1. triarsenic acid [P-1]: r²SCAN and r²SCAN+rVV10 (remark: has imaginary modes) optical permittivity ε_opt 2.92, optical refractive index 1.71, birefringence Δn 0.083, R (below E_g) 0.068, electronic contribution to the polarizability 16.6 Å³ per formula unit, highest polar longitudinal optical phonon frequency 3529 cm-1
2. MgPdPt2O6 [Cmmm]: DFT (r2SCAN) optical permittivity ε_opt 8.58, ionic dielectric constant ε_ion 3.84, optical refractive index 2.93, birefringence Δn 0.280, R (below E_g) 0.241, electronic contribution to the polarizability 19.0 Å³ per formula unit
3. SrBiO2(NO3) [Cm]: hybrid DFT (HSE06) optical permittivity ε_opt 3.30, optical refractive index 1.82, birefringence Δn 0.126, R (below E_g) 0.084, electronic contribution to the polarizability 12.4 Å³ per formula unit
4. Cu3P2S8 [P-3m1]: hybrid DFT (HSE06) optical permittivity ε_opt 6.18, optical refractive index 2.49, birefringence Δn 0.255, R (below E_g) 0.182, electronic contribution to the polarizability 41.1 Å³ per formula unit